Simulation summary

crystal, system, method, remark, result
amorphous phase of In-Ga-Zn-O with 3:1:1 cation stoichiometry, "In atom (bonded to 5 O; 2.83 Å from the defect) at an O vacancy (charge 0; the missing O was bonded to 4 In; nearest metals In at 1.9 Å, In at 2.3 Å, In at 2.6 Å, In at 2.6 Å and In at 2.8 Å)", DFT (r2SCAN), "such values missed their lab check, which had only other elements; a learned potential made the glass; it may ionize in a larger cell", quadrupole coupling C_Q of ¹¹⁵In -240 MHz; field-gradient asymmetry η 0.56
"indium zinc oxide (amorphous, 2 In per 1 Zn)", "In atom (neighbours O at 2.03, 2.09, 2.13, 2.29 and 2.35 Å; nearest metal In at 3.13 Å; 2.31 Å from the defect) at an O vacancy (charge +2; the missing O was bonded to 3 In; nearest metals In at 2.0 Å, In at 2.3 Å, Zn at 3.3 Å, In at 3.3 Å and In at 3.6 Å)", HSE06 on r²SCAN geometries, "such values missed their lab check, which had only other elements; a learned potential made the glass; the structure isn't a minimum in HSE06; includes a lasting rearrangement of the glass", quadrupole coupling C_Q of ¹¹⁵In 443 MHz; field-gradient asymmetry η 0.64
amorphous In-Ga-Zn oxide (In:Ga:Zn = 10:1:1), "In atom (bonded to 5 O; 3.80 Å from the defect) at interstitial H (charge -1; as a hydroxyl; nearest metals Ga at 2.4 Å, In at 2.6 Å, In at 2.7 Å, In at 2.7 Å and In at 3.2 Å)", HSE06 on r²SCAN geometries, "such values missed their lab check, which had only other elements; a learned potential made the glass; metals trap two of the electrons, and in HSE06 such forms are almost never as stable as charge +1; includes a lasting rearrangement of the glass; the sign means little, as η is near 1", quadrupole coupling C_Q of ¹¹⁵In 213 MHz
"indium gallium oxide (amorphous, 2 In per 1 Ga)", "In atom (bonded to 6 O at 2.10 to 2.30 Å), pristine, quenched model 8", LAK on r²SCAN geometries, "such values missed their lab check, which had only other elements; a learned potential made the glass", quadrupole coupling C_Q of ¹¹⁵In 228 MHz
amorphous In-Ga oxide (In:Ga = 3:1), "In atom (bonded to 6 O at 2.15 to 2.64 Å), defect-free, quenched sample 5", LAK on r²SCAN geometries, "such values missed their lab check, which had only other elements; a learned potential made the glass", quadrupole coupling C_Q of ¹¹⁵In 250 MHz
amorphous phase of In-Ga-Zn-O with 3:2:1 cation stoichiometry, "In atom (bonded to 6 O at 2.04 to 2.32 Å), pristine, quenched model 8", r²SCAN with semicore states, "such values missed their lab check, which had only other elements; a learned potential made the glass", quadrupole coupling C_Q of ¹¹⁵In -302 MHz